First-principles data

zircon-type HfSiO4, Al-Y pair (AlSi–YHf) | HSE (remark: the host may rearrange around Al_Si–Y_Hf(+1); shallow levels aren't counted) | highest stable charge state q_max 1 e